SmAu4Sn2 in I4/mmm; r2SCAN meta-GGA; heat of formation -0.32 eV/atom
GaTeBr in Pnnm; r²SCAN+D4; heat of formation -0.68 eV/atom
LiHg2TiF6 in C2; r²SCAN+U; heat of formation -2.73 eV/atom
NaAgCrO$_{4}$ in I$\bar{4}$, No. 82; DFT (PBE); heat of formation -1.51 eV/atom
Na$_{6}$(C$_{2}$)(CN$_{2}$)$_{2}$ in C2/m, No. 12; r2SCAN meta-GGA; heat of formation -0.36 eV/atom
LaIr$_{2}$B$_{2}$ in Fddd, No. 70; DFT (PBE); heat of formation -0.75 eV/atom
BaCu$_{2}$Te$_{2}$ in I4/mmm, No. 139; r²SCAN+rVV10; heat of formation -0.82 eV/atom
YCo3Zn2 in P6/mmm; r2SCAN meta-GGA; heat of formation -0.17 eV/atom
RbCa(O$_{2}$)$_{3}$ in Pm$\bar{3}$, No. 200; r2SCAN meta-GGA; heat of formation -1.16 eV/atom
TlFe2Se2 in C2/m; r2SCAN meta-GGA; heat of formation -0.35 eV/atom
Al$_{3}$CrO$_{6}$ in R$\bar{3}$c, No. 167; r²SCAN+U; heat of formation -3.12 eV/atom
Li$_{6}$AsTeI in Cmcm, No. 63; r²SCAN+rVV10; heat of formation -1.03 eV/atom
Hf3BN in P21/m; r2SCAN meta-GGA; heat of formation -1.15 eV/atom
HfMo$_{2}$O$_{8}$ in P$\bar{3}$m1, No. 164; r²SCAN+rVV10; heat of formation -2.55 eV/atom
RbLu$_{2}$ScO$_{5}$ in P$\bar{6}$m2, No. 187; r²SCAN+rVV10; heat of formation -3.48 eV/atom
RbGeI3 in Pnma; r²SCAN+rVV10; heat of formation -0.89 eV/atom
Ag$_{5}$Pb$_{2}$O$_{6}$ in P$\bar{3}$1m, No. 162; r2SCAN meta-GGA; heat of formation -0.52 eV/atom
Cr2H5 in C2/c; r2SCAN meta-GGA; heat of formation 0.09 eV/atom
Li3VO4 in Cmcm; r²SCAN+U; heat of formation -2.49 eV/atom
V2WB2P2 in P63/mmc; r2SCAN meta-GGA; heat of formation -0.72 eV/atom
Cs$_{2}$NbVBr$_{6}$ in P$\bar{3}$m1, No. 164; r²SCAN+U+rVV10; heat of formation -1.45 eV/atom
Th2NbN3 in Immm; r2SCAN meta-GGA; heat of formation -1.55 eV/atom
CsRbTe$_{2}$ in P$\bar{6}$2m, No. 189; r2SCAN meta-GGA; heat of formation -1.03 eV/atom
Sc3PtC in P4/mmm; r2SCAN meta-GGA; heat of formation -0.88 eV/atom
BaAcPaTiO6 in R3; r2SCAN meta-GGA; heat of formation -3.43 eV/atom
CrMoO$_{4}$ in Cmmm, No. 65; r²SCAN+U; heat of formation -2.16 eV/atom
CaSb in Fm$\bar{3}$m, No. 225, ISPIN = 1; r²SCAN+rVV10; heat of formation -0.78 eV/atom
YNiI in P$\bar{3}$m1, No. 164; r²SCAN+rVV10; heat of formation -0.96 eV/atom
LuRu$_{2}$Al in Fm$\bar{3}$m, No. 225; r2SCAN meta-GGA; heat of formation -0.48 eV/atom
Li5V3Te7O30 in P1; r²SCAN+U; heat of formation -1.57 eV/atom
KBi$_{2}$Te$_{3}$ in P$\bar{3}$m1, No. 164; r2SCAN meta-GGA; heat of formation -0.47 eV/atom
SrIF in P4/nmm, No. 129; rev-vdW-DF2; heat of formation -2.97 eV/atom